Simulation summary

BEEF-vdW on rescaled rev-vdW-DF2 geometries run on Cl-substituted Mo₃Si(110) (Si-terminated, one Si → Cl, site depth 3.2 Å) (remark: the same calculation in rev-vdW-DF2 missed its lab check on pure metals) finished: Cl_Si defect formation energy with chemical potentials fixed by gas-phase HCl minus ½ H₂ for Cl and the elemental solid for Si = 5.47 eV
r2SCAN on r2SCAN+rVV10 geometries run on amorphous Si3N4 with 4.3 F and 4.3 NH per nm², surface Si atom (bonded to 4 N; 3.0 Å below the surface's top heavy atom; one of 7 alike) (remark: one small patch, and a learned potential made the glass; the surface is metastable, as it has a lower form) finished: ground-state q_Bader(Si) = 3.08 e, q_Bader(Si) with the core hole (hole charge included) = 3.07 e, spread of initial-state Si 2p3/2 binding-energy shifts over like sites (maximum minus minimum) = 0.57 eV
ωB97M-V/C-PCM//B3LYP-D4 run on the aqueous cleavage of the Si-O bond of SiF3-OSO2OH (a cluster model of SiO2 in sulfuric acid) by water (helped by H3PO4), 3 further explicit waters, etchant at 1 mol/L, associative path (remark: this method missed its lab check; in ωB97M-V/SMD it lies below a neighboring minimum, so is no barrier from that side) finished: Gibbs free energy of TS3 (H transfer) relative to the separated reactants at 25 °C = -39.4 kJ mol⁻¹
r2SCAN+rVV10 run on pristine Si(001)(2×1), band of the Si-H stretch of SiH bonded to three Si (one mode per cell) at the reacting site after the step SiH3CH3(g) → SiH2CH3* + H* (at the two atoms of one dimer (bare Si and bare Si)), cell area 2.4 nm² (remark: not checked against measurements; this method's intensities are noisy on Si and Ge, and weak ones by twofold or more; the product may have lower forms) finished: IR intensity per cell from the dynamic dipole normal to the surface = 15 km/mol
RPBE//rev-vdW-DF2 run on SiO(ads) on Al₃Ti(110) with Al termination (remark: the same calculation in rev-vdW-DF2 missed its lab check; some starts fell apart, so it may be short-lived) finished: adsorption energy, with more negative values meaning stronger binding = -1.88 eV, ΔE_form with H₂O, SiH₄ and H₂ gases as the energy reference = -0.53 eV
HSE06 on r2SCAN+rVV10 geometries run on zinc blende AlN with Li on 16.7% of the cation sites and V on 16.7% of the cation sites, stress-free, one quasi-random Al32Li8V8N48 cell (remark: this method missed its lab check; an electronic state is unsure) finished: calculated energy gap (counting any defect levels) = 0.82 eV
B3LYP-D4/C-PCM run on first intermediate of Si–O bond scission in SiF₃-OSiH₃ (SiO₂ cluster model) by aqueous NH₂O⁻, 3 further explicit waters, etchant at 1 mol/L, associative path; at this point: adduct finished: r(Si–O_leaving) = 1.643 Å, Si–N distance to the incoming group = 1.930 Å, ∠(new bond, bond to LG) = 88 deg
r2SCAN+rVV10 run on amorphous TiO₂ with 4.1×10¹⁴ OH/cm², reaction [C6H6N]* + TiCl4 → Cl* + [C6H6N]TiCl3 at a full inhibitor layer of aniline (bound by aniline + OH* → C6H6N* + H2O; 2.7 per nm²), less one molecule per cell,, 1.46 nm² supercell (remark: not checked against measurements; from a constrained structure, not a true saddle; one patch of a glass that a learned potential made; the products lie above the transition state) finished: E_TS relative to the separated reactants = -0.74 eV
transition-state theory on r2SCAN+rVV10 (no better than guessing on published processes) run on clean copper (111) versus OH-terminated amorphous SiO₂ (4.1 OH/nm²), initial uptake of tetrakis(tert-butoxo)hafnium after the inhibitor bis(dimethylamino)dimethylsilane (100 Pa; a full layer wherever it stays), precursor pressure of 10 Pa (remark: this method missed its lab check on sticking probabilities; first steps on ideal surfaces, not a film's selectivity; one patch of a glass that a learned potential made; the slab has a lower form; this approach missed its lab check on selectivity; uptake on SiO2 may be too high) finished: log10 of the uptake rate ratio of Cu(111) to SiO₂ at 150 °C = 18.3, log10 of the uptake rate ratio of Cu(111) to SiO₂ at 250 °C = 15.7
r2SCAN-D4//ωB97X-D3(BJ) run on gas-phase dissociative ionization e⁻ + In(MeCp)Me2 → In(MeCp)Me⁺ + CH3 + 2 e⁻ (remark: not checked against measurements) finished: E_th (thermochemical, 0 K) = 8.10 eV
r2SCAN + T-matrix and Boltzmann transport run on gallium arsenide, iodine on the arsenic site, q = +2, no scattering by free electrons or holes (remark: this method missed its lab check on dopants that give free carriers; the defect's scattering is probably a little low) finished: critical defect density n_c for a 10% loss of lattice thermal conductivity (LTC) at 300 K = 8.7e+18 cm^-3, critical defect density n_c for a 50% loss of lattice thermal conductivity (LTC) at 300 K = 1.3e+20 cm^-3
DFT (r2SCAN) run on polar orthorhombic (Pca21) ZrO₂ with Ce on 6.25% of the cation sites, cell and ions relaxed to zero stress, single Zr₃₀Ce₂O₆₄ SQS cell, single-domain state, 1 along the long axis, 3 along P measured from the fluorite phase (remark: not checked against measurements) finished: elastic stiffness constant C44 = 83 GPa, elastic stiffness constant C55 = 78 GPa, elastic stiffness constant C66 = 114 GPa
r2SCAN with semicore states run on amorphous In-Ga-Zn-O (In:Ga:Zn = 1:1:2), In atom (bonded to 5 O at 2.06 to 2.30 Å), no defects, quench #6 (remark: such values missed their lab check, which had only other elements; a learned potential made the glass) finished: ¹¹⁵In nuclear quadrupole coupling constant (C_Q) = -150 MHz
r2SCAN on r2SCAN+rVV10 geometries run on Ru(0001)-(2×2) with 0.25 ML of O in hcp sites, surface Ru atom (bonded to 9 Ru, and to I and Hf of the adsorbate; 1.1 Å below the adsorbate-free surface's top heavy atom; one of 2 alike) beside intact adsorbed HfI4, coverage = 0.99/nm2 (remark: partly dissociated, with a bond stretched by over 18%; a bond of the surface opens) finished: ground-state q_Bader(Ru) = -0.09 e, q_Bader(Ru) with the core hole (hole charge included) = -0.35 e
hybrid DFT (HSE06) run on c-indium oxide, defect pair of an indium monovacancy and magnesium on the indium site, charge -1, spin 1/2, on the In site with 6 O at a mean 2.18 Å and the In site with 6 O at a mean 2.19 Å, about C1 symmetry, nucleus: O with 1 Mg at 2.15 Å and 3 In at 2.17 to 2.20 Å, 2.78 Å from the atom with the most spin finished: ¹⁷O principal hyperfine coupling constant (smallest in magnitude) = -1.87 MHz, ¹⁷O HFC principal value A_ii (second largest in magnitude) = -2.01 MHz, largest-magnitude principal value of the ¹⁷O hyperfine tensor = -11.1 MHz, core spin-polarisation contribution to A_iso(¹⁷O) = 2.33 MHz
DFT (r2SCAN) run on Mg-doped Σ3 (112)[11̄0] symmetric tilt grain boundary in bcc Mo, A = 0.73 nm² per solute (remark: only its sign was checked against measurements) finished: Rice-Wang strengthening energy per solute atom (positive = strengthening, negative = embrittling), solute in its most stable site on either fracture surface = -1.56 eV, change in ideal work of separation per area, solute in its most stable free-surface site on either side = -0.34 J/m^2
r2SCAN on r2SCAN+rVV10 geometries run on α-cristobalite SiO2(101) with 4.9 single silanols per nm², N atom (in C9H24HfN3; bonded to 2 C and Hf; one of 3 alike) of the adsorbed product of the step O-H* + Hf(NEtMe)4 → O-Hf(NEtMe)3* + HNEtMe, coverage 0.61 per nm² (remark: the product may have lower forms) finished: ground-state q_Bader(N) = -1.29 e, q_Bader(N) with the core hole (hole charge included) = -1.20 e, extra electrons in the adsorbate's Bader volumes with the core hole relative to the ground state (overestimate of charge transfer) = 0.12, spread of initial-state N 1s binding-energy shifts over like sites (maximum minus minimum) = 0.37 eV
LAK on r2SCAN geometries run on amorphous In-Ga-Zn-O (In:Ga:Zn = 1:3:2), In atom (neighbours O at 2.11, 2.18, 2.18, 2.22, 2.23 and 2.26 Å; nearest metal Ga at 3.06 Å; 4.13 Å from the defect) at interstitial H (charge 0; as H on metal; nearest metals Zn at 1.7 Å, Zn at 1.9 Å, Zn at 2.7 Å, In at 2.8 Å and Zn at 2.8 Å) (remark: a learned potential made the glass; this form is never the stable one in HSE06) finished: spin-up minus spin-down s-electron count in the atomic PAW sphere = -0.001 electrons, on-site p spin magnetisation within the PAW radius = 0.000 electrons, spin-up minus spin-down d occupation in the atom's PAW sphere = 0.001 electrons
r2SCAN+rVV10 run on otherwise H-terminated 4H-SiC(0001), reaction SiHCl3(g) → SiCl3* + H* (dissociative adsorption) at two neighbouring top atoms (bare Si and bare Si), 0.98 nm² surface cell (remark: not checked against measurements; its electronic state is in doubt) finished: adsorption energy of the reactant before it reacts (negative values mean binding) = -0.30 eV, reaction energy with the separated reactants as the zero of energy, to the product = -2.65 eV
ωB97M-V/C-PCM//B3LYP-D4 run on aqueous cleavage of the Si-O bond of Si(OH)3-OH by HF with HCl, explicit solvation by 3 extra waters, 1 molar etchant in preassociated form, associative channel, distinct from the lowest channel identified (remark: this method missed its lab check) finished: ΔG‡ at 25 °C (maximum rise in G from the reactants or any prior minimum) = 67.4 kJ mol⁻¹
rev-vdW-DF2 run on intralayer N interstitial in free-standing monolayer 2H-WS₂ (remark: the same atoms are lower as another defect; not checked against measurements) finished: binding energy of the free neutral atom to the sheet (positive if bound) = 1.58 eV
LAK run on antiperovskite PbLa₃C, after r2SCAN structural relaxation finished: ρ₀λ product (constant mean free path approximation) = 24.8 ×10⁻¹⁶ Ω m²
DFT-PBEsol run on wurtzite-type AlN with boron substituted on 12.5% and yttrium on 12.5% of the cation sites, cell and ions relaxed to zero stress, one Al₃₆B₆Y₆N₄₈ SQS cell, single ferroelectric domain (remark: not checked against measurements) finished: elastic stiffness constant C11 = 276 GPa, elastic stiffness constant C12 = 126 GPa, elastic stiffness constant C13 = 116 GPa, elastic stiffness constant C33 = 220 GPa, elastic stiffness constant C44 = 82 GPa
r2SCAN + SOC + Boltzmann transport with a constant mean free path run on CdPdCa (Pnma), r2SCAN cell and atomic positions, with c > a > b (remark: the same calculation in r2SCAN missed its lab check; a component's sign depends on the scattering that is assumed) finished: ordinary R_H (B ∥ a, B → 0, 295 K) = -0.638 ×10⁻¹⁰ m³/C, ordinary low-field Hall coefficient R_H for B ∥ b at 295 K (negative for electrons) = -2.91 ×10⁻¹⁰ m³/C, ordinary weak-field Hall coefficient at 295 K with the field along the c axis (negative for electron-like carriers) = -1.38 ×10⁻¹⁰ m³/C, ordinary ⟨R_H⟩ (295 K, B → 0, orientation average) = -1.64 ×10⁻¹⁰ m³/C